Computed values

1. BN (F-43m), nitrogen-on-boron antisite defect, charge +1, spin 1/2, about C3v symmetry, nucleus: B with 4 N at 1.55 to 1.57 Å, 2.8 Å from the atom with the most spin, mean of 3 alike: r²SCAN on HSE06 geometries ¹¹B quadrupolar coupling constant C_Q -0.09 MHz, spin density integrated over the atom's Voronoi cell 0.000 electrons